DFT results

When Tl2Ge2S5 [C2/c] is calculated with r²SCAN+rVV10, the splitting of the top two valence bands is 0.06 eV.